Task: estimate the TASK result for H interstitial defect in the vicinity of the orthorhombic HfO2(100)/a-SiO2 interface (6.4 Å deep in the amorphous SiO2 measured from interface #1, number of bonds: 1 to O for charge +1 e, 1 to Si for charge -1 e) (remark: one site in one model; shallow levels aren't counted; its depth differs with its charge).
Answer: stable charge with the Fermi level at the VBM of orthorhombic HfO2 1 e and stable charge with the Fermi level at the CBM of orthorhombic HfO2 -1 e